Simulation summary

hybrid DFT (HSE06) run on In₃AsS₃(010) (space group Cm, no. 8), 4.0 Å thin film finished: surface energy = 0.29 J/m2
r²SCAN+D3(BJ) run on LiO₈ (space group P1̄, no. 2), substitutional Ca on the Li site (Ca_Li), substitution level 1/4 (remark: doubtful: a missing or small moment may come from starting with too little spin, or none) finished: density of states within about 0.4 eV of the Fermi level = 0.292 states/eV per atom